Calculated properties

Calculations on Pt2NbS6 (platinum niobium sulfide) [C2/m, No. 12] with r2SCAN+rVV10 (remark: doubtful: it includes the strain energy of another functional's geometry) yield an enthalpy of formation of -0.64 eV per atom.
With HSE06+D3, we obtain for C11H17NSe3 [P1, No. 1] (remark: doubtful: the cell isn't fully relaxed) a theoretical Eg (direct) of 3.745 eV and a harmonic mean of the directional hole effective masses of 5.795 mₑ.
With HSE, we obtain for In3Ga4P4As3 [R3m, No. 160] ((0001)-plane biaxial strain: -4.5%) a theoretical band-gap energy of 0.93 eV.
Calculations on the Co-Ag compound Co7Ag [Fm-3m, No. 225] with MACE-MPA-0 (machine-learned potential) yield an isotropic shear modulus μ (Hill approximation) of 87.82 GPa, a Hill-averaged Young's modulus of 226.8 GPa, an elastic modulus C11 of 252.8 GPa, an elastic modulus C12 of 145.4 GPa, an elastic modulus C44 of 122.1 GPa and a νH of 0.291.
Calculations on LiYBr4 (lithium yttrium bromide) [P2/m, No. 10] with r²SCAN yield a theoretical band-gap energy of 3.56 eV.
Calculations on C5H8Te3 [C2/c, No. 15] with DFT-LDA yield a theoretical Eg (direct) of 0.965 eV.
Calculations on RhNi6Cu5 [Immm] with r²SCAN (remark: doubtful) yield a volume of 11.2 Å³/atom.
With r²SCAN, we obtain for the Ir-Ru compound IrRu8 [I4/mmm, No. 139] (lattice fixed to that of IrCu8) a mean nearest-neighbour distance of 2.535 angstrom and an average distance from the Ru site to its 12 nearest neighbors of 2.559 angstrom.
With HSE, we obtain for Cd2HgZnTe4 (cadmium mercury zinc telluride) [Cm, No. 8] a theoretical band-gap energy of 1.13 eV.
With PET-OMat-S (machine-learned potential), we obtain for the Pd-Au-In compound PdAuIn4 [P4/mmm, No. 123] (remark: without LO-TO splitting) a highest-frequency Γ mode without LO–TO splitting of 155 cm^-1.
Calculations on BaCoO2 (barium cobalt oxide) [Cmme, No. 67] ((010)-plane biaxial strain: +1.5%) with TM yield a max. atomic spin moment ms of 2.387 μ_B.
With PBEsol+DMFT, we obtain for FeCu4S5 (iron copper sulfide) [I-4, No. 82] a maximum long-time d-shell magnetic moment in the paramagnetic phase of 2.136 μ_B and a maximum instantaneous local moment of a d shell of 2.644 μ_B.